compound	space group	case	method	result
AuCd14O48ScTi14Zr2	R3, rhombohedral	-	r2SCAN	ΔH_f -2.59 eV per atom
Na10S16SbTaW2	I-4, tetragonal	-	r2SCAN	ΔH_f -1.06 eV per atom
ZrMnGe	P-62m	interstitial H	r2SCAN	H binding energy (one added atom) 0.02 eV; effective volume of one added hydrogen atom 0.0 Å3; change in total magnetization of the cell upon insertion of one H atom -0.17 μB; net magnetic moment reduction caused by one added H atom 0.17 μB
Mg4CrRhV6O16	R-3m	-	r2SCAN	magnetic moment per atom 0.32 μB per atom